Computed values

crystal & space group & case & method & result \\
\hline
YSc3Al4N8 & Cm & P substituting for N (site 5 of 8), 12.5% P & DSH & computed maximum gap around the Fermi energy 2.555 eV; computed HOMO-LUMO energy gap ΔE$_{HL}$ 2.555 eV \\
trigonal Zr$_6$AlTe$_2$ & P31m, No. 157 & selenium replacing tellurium (Se$_{\mathrm{Te}}$), 1 of 6 replaced & r²SCAN-L & density of states within about 0.4 eV of the Fermi energy 0.753 states/eV per atom \\